DFT results

1. Al at the Σ27 (115)[1-10] symmetric tilt grain boundary in fcc Cu, areal solute density 1.0 atoms/nm²: RPBE (remark: the same calculation in r2SCAN missed its lab check; may depend on the cell's size) segregation energy from its most stable site in bulk Cu (negative if bound) (most stable site) -0.06 eV